DFT results

Ir substituting for Al (site 3 of 3) in WAl5 (P6322) (1 in 30) was studied in TM, where its density of states within about 0.4 eV of the Fermi level equals 0.282 states/eV per atom.
Within PBEsol, a selenium-for-tellurium substitution (site 2 of 2) in In4SbTe3 (I4/mmm, #139) (1 out of 12) is found to have a density of states within about 0.4 eV of the Fermi level of 0.342 states/eV per atom.
Within MVS, a sulfur-for-selenium substitution in Sc3SiSe2 (Immm, #71) (dopant: S, 10%) is found to have a density of states within about 0.4 eV of the Fermi level of 0.318 states/eV per atom.
An iodine-for-tellurium substitution (4-fold site) in Pd3Te4 (C2/m, #12) (1 out of 16) was studied in PBEsol, where its density of states within about 0.4 eV of the Fermi level equals 0.511 states/eV per atom.
PtTe2 (P-3m1, #164) was studied in SOGGA11 (remark: doubtful: it relaxed to a cell whose proportions differ from the given one's by over 8%), where its density of states within about 0.4 eV of the Fermi level equals 0.427 states/eV per atom.
Within OFR2, Mg3Pd4In2 (P-3m1, #164) is found to have a density of states within about 0.4 eV of the Fermi level of 0.375 states/eV per atom.
Within HSE12s, a scandium-for-gold substitution in A15 Nb3Au (1 out of 8) is found to have a density of states within about 0.4 eV of the Fermi level of 0.953 states/eV per atom.
A neutral interstitial oxygen atom in Ti4Co7Ge6 (Im-3m, #229) (34 atoms per supercell) was studied in MS1 (remark: doubtful: the average over energy may be far from the value at the Fermi level itself, and can even change the other way), where its density of states within about 0.4 eV of the Fermi level equals 0.711 states/eV per atom.
A lutetium-for-manganese substitution in AlB2-type MnB2 (P6/mmm, #191) (1 out of 8) was studied in PBEsol, where its density of states within about 0.4 eV of the Fermi level equals 0.338 states/eV per atom, its spin polarisation near the Fermi level equals 0.37 %, its net spin moment of the cell equals 2.527 μB and its largest spin moment on one atom equals 2.141 μB.
As substituting for Bi in Y2BiO2 (I4/mmm) (1 in 5) was studied in PBEsol, where its density of states within about 0.4 eV of the Fermi level equals 0.143 states/eV per atom.
A neutral silver vacancy defect (site 4 of 4) in Ag7In3 (P-1, #2) (30 atoms per supercell) was studied in r2SCAN, where its density of states within about 0.4 eV of the Fermi level equals 0.287 states/eV per atom.
A silicon-for-germanium substitution in CaYAuGe (F-43m, #216) (1 out of 8) was studied in HSE06, where its density of states within about 0.4 eV of the Fermi level equals 0.270 states/eV per atom.
Within r2SCAN, As substituting for In in phi-AgIn2 (I4/mcm) (1 in 16) is found to have a density of states within about 0.4 eV of the Fermi level of 0.347 states/eV per atom.
Within HSE06, Hf10In3Sb3 (P-62m, #189) is found to have a density of states within about 0.4 eV of the Fermi level of 0.454 states/eV per atom.
Within HSE06, a vanadium-for-tantalum substitution in CrB-type TaB (1 out of 14) is found to have a density of states within about 0.4 eV of the Fermi level of 0.182 states/eV per atom.
Within r²SCAN+SOC, Cs5Hg19 (I4/m, #87) is found to have a density of states within about 0.4 eV of the Fermi level of 0.429 states/eV per atom.
Within r²SCAN+rVV10, a magnesium-for-copper substitution in Cu2GeS2Se (Imm2, #44) (1 out of 10) is found to have a density of states within about 0.4 eV of the Fermi level of 0.105 states/eV per atom.
Within MGGAC, an yttrium-for-tantalum substitution (14-fold site) in Ta2Se (P4/nmm, #129) (1 out of 16) is found to have a density of states within about 0.4 eV of the Fermi level of 0.483 states/eV per atom.
Within r2SCAN, a scandium-for-hafnium substitution in Hf2PdCu (P4/mmm, #123) (1 out of 16) is found to have a density of states within about 0.4 eV of the Fermi level of 0.855 states/eV per atom.
A nickel-for-cobalt substitution (8-fold site) in MnCo3Ga4 (P4/mmm, #123) (1 out of 12) was studied in r2SCAN (remark: doubtful), where its density of states within about 0.4 eV of the Fermi level equals 0.402 states/eV per atom, its spin polarisation near the Fermi level equals -7.58 %, its net spin moment of the cell equals 8.75 μB and its largest spin moment on one atom equals 3.296 μB.
Within HSE06, In substituting for Mg in MgCoAs (Pnma) (1 in 8) is found to have a density of states within about 0.4 eV of the Fermi level of 0.175 states/eV per atom, a spin polarisation near the Fermi level of 27.18 %, a net spin moment of the cell of 12.17 μB and a largest spin moment on one atom of 1.646 μB.
Within r2SCAN, an antimony-for-tin substitution (next to 1 Ge and 3 Sn) in Sn2GeSi (P6_3mc, #186) (1 out of 16) is found to have a density of states within about 0.4 eV of the Fermi level of 0.236 states/eV per atom.
PdNiIn4 (Fmmm, #69) was studied in HSE06, where its density of states within about 0.4 eV of the Fermi level equals 0.353 states/eV per atom.
Within HSE06, Y substituting for Gd in GdNi2 (Fd-3m) (1 in 8) is found to have a density of states within about 0.4 eV of the Fermi level of 0.453 states/eV per atom, a spin polarisation near the Fermi level of 43.58 %, a net spin moment of the cell of 48.84 μB and a largest spin moment on one atom of 7.433 μB.
NbPt2Al5 (Fmmm, #69) was studied in r2SCAN, where its density of states within about 0.4 eV of the Fermi level equals 0.378 states/eV per atom.
Within r2SCAN, Ta9MoNb2C6 (Cm, #8) (two dopants in close proximity) is found to have a density of states within about 0.4 eV of the Fermi level of 0.314 states/eV per atom.
Within r²SCAN+SOC, a niobium-for-tantalum substitution in HfZrTaSi6 (P2, #3) (1 out of 4) is found to have a density of states within about 0.4 eV of the Fermi level of 0.264 states/eV per atom.
RuBr3 (P6_3/mcm, #193) was studied in r2SCAN, where its density of states within about 0.4 eV of the Fermi level equals 0.701 states/eV per atom.
SnSb11 (P3m1) was studied in PBEsol, where its density of states within about 0.4 eV of the Fermi level equals 0.308 states/eV per atom.
Within LDA, CaZnIn (P31m, #157) is found to have a density of states within about 0.4 eV of the Fermi level of 0.596 states/eV per atom.
Cd substituting for Ag in CaPt4Ag (F-43m) (1 in 8) was studied in PBEsol (remark: doubtful), where its density of states within about 0.4 eV of the Fermi level equals 0.537 states/eV per atom.
Within WC, Mg substituting for Si in YSi2 (P6/mmm) (1 in 16) is found to have a density of states within about 0.4 eV of the Fermi level of 0.475 states/eV per atom.